First-principles data

With MACE-MPA-0 (machine-learned potential), we obtain for willemite-II Si3N4 an energy relative to the P31c structure of 112.8 meV/atom.

Calculations on spinel Sn3N4 (Fd-3m, cubic) with WC (remark: doubtful: it includes the strain energy of another functional's geometry) yield an energy relative to the P31c structure of -207.6 meV/atom.